With SCAN+rVV10, we obtain for bismuth on the tin site (BiSn) (site 2 of 4) in Sn4GeS4Se6 (space group P3m1, trigonal) (1/12 substitution) (remark: doubtful: it includes the strain energy of another functional's geometry) an energy of substitution of 1.2 eV.
With MS-PBEl, we obtain for a neutral manganese vacancy (VMn) in MnNi2Al4 (space group R-3m, rhombohedral) (simulation box of 28 atoms) a D(E) averaged from about 0.4 eV below to about 0.4 eV above E_F of 0.364 states/eV per atom, a spin polarization near the Fermi level of -10.38 %, a total magnetization of the cell of 8.604 μB and a maximum site-projected spin moment of 2.961 μB.